Calculated properties

* rhombohedral ZnCd4S2Te3 (R3m): r²SCAN+rVV10 volume per atom 29.3 Å³/atom